Calculated properties

Calculations on MgCd2BiClI2 in Pm with r2SCAN yield a density of 4.517 g/cm³, a mean distance to the nearest neighbour of 2.737 Å, a lattice constant a of 7.567 Å, a lattice constant b of 4.640 Å, a lattice constant c of 7.830 Å and a β of the conventional cell of 91.97 °.

With r2SCAN, we obtain for Ca2Cl3F in Pmn21 a density of 2.667 g/cm³, a mean distance to the nearest neighbour of 2.548 Å, a lattice constant a of 3.906 Å, a lattice constant b of 7.002 Å, a lattice constant c of 9.357 Å and a mean distance from F to its 3 nearest neighbours of 2.297 Å.

Calculations on FeCu2Al4 intermetallic in I4/mmm with PET-OMat-S (machine-learned potential) yield a shear modulus (Hill average) of 64.62 GPa, a Young's modulus (Hill average) of 161.4 GPa, an elastic constant C11 of 201.6 GPa, an elastic constant C12 of 36.37 GPa, an elastic constant C13 of 76.39 GPa and an elastic constant C33 of 185.3 GPa.

With HSEsol, we obtain for VIr7 intermetallic in Fm-3m a volume of 14 Å³/atom.

With HSE06, we obtain for rhombohedral barium bismuthate (uniaxial strain ε = +0.8% along [0001]) a calculated smallest direct gap of 2.076 eV, an energy relative to the unstrained cell of 0.429 meV/atom and a uniaxial stress, positive in tension of 1.039 GPa.

With LDA, we obtain for CuAsTe in Pmn21 a density of states within about 0.2 eV of the Fermi level of 0.419 states/eV per atom.

Calculations on MoNi in P4/mmm (on the lattice of MoIr) with r2SCAN+rVV10 yield a calculated band gap of 0.0 eV.

With vdW-DF2, we obtain for SnB2O3Br2 in P31m a volume of 18 Å³/atom.

With PBEsol, we obtain for In5Ga2P3As4 in R3m an energy of formation of -0.2 eV/atom.

Calculations on Rb2WOCl5 in I4mm with BLYP (remark: doubtful: it includes the strain energy of another functional's geometry) yield an energy of formation of -1.7 eV/atom.

Calculations on Ag2ZnPbS4 (silver zinc lead sulfide) in I-4 with PET-OMat-S (machine-learned potential) yield a volume of 24 Å³/atom.

Calculations on stannite Cu2ZnSiTe4 in I-42m (+1.2% equibiaxial strain in (100)) with HISS+SOC yield a volume of 27 Å³/atom.

Calculations on YGa2AlN4 (yttrium gallium aluminum nitride) in Pm with SCAN yield a volume of 13 Å³/atom.

With r2SCAN, we obtain for MgCoGe (magnesium cobalt germanide) in P4/nmm (+0.75% equibiaxial strain in (001)) (remark: without LO-TO splitting) a top optical phonon of 293 cm-1.

Calculations on LaSc2AlN4 (lanthanum scandium aluminum nitride) in Pmmm with SevenNet-0 (machine-learned potential) (remark: doubtful: the cell is unstable against strain in DFT) yield a bulk modulus of 198 GPa.

With HSE06, we obtain for ordered Hf1.5Zr0.5Pd in P4mm a calculated band gap of 0.0 eV.